First-principles data

compound	case	method	remark	non-dissociative adsorption energy (negative if bound) [eV]
amorphous HfO2 with 6.7×10¹⁴ OH/cm²	ZrCl4 adsorbed on a full inhibitor layer of (dimethylamino)trimethylsilane (bound by SiMe3(NMe2) + H* → SiC3H9* + C2H7N; 2.5 per nm²), simulation cell cross-section 1.19 nm²	ωB97M-V//r2SCAN+rVV10	not checked against measurements; one patch of a glass that a learned potential made	-1.55
amorphous SiO2 with 4.1×10¹⁴ OH/cm²	bis(ethylcyclopentadienyl)ruthenium adsorbed on a full inhibitor layer of (tert-butyl)(dimethylamino)dimethylsilane (bound by SiMe2(tBu)(NMe2) + H* → SiC6H15* + C2H7N; 2.1 per nm²), less one molecule per cell,, simulation cell cross-section 1.45 nm²	ωB97M-V//r2SCAN+rVV10	not checked against measurements; one patch of a glass that a learned potential made; the slab has a lower form	-1.06
hydroxylated wz-ZnO(0001) slab with a bridging OH surface density of 5.6 nm⁻²	HfCl4 adsorbed on a full inhibitor layer of butanethiol (bound by BuSH + OH* → C4H9S* + H2O; 5.5 per nm²), simulation cell cross-section 1.44 nm²	r2SCAN+rVV10	not checked against measurements; the polar slab has an unscreened field	-0.33
clean Cu(111) surface	tricarbonyl(trimethylenemethane)ruthenium adsorbed, simulation cell cross-section 0.88 nm²	RPBE//r2SCAN+rVV10	not checked against measurements; a lower, reacted state exists	1.70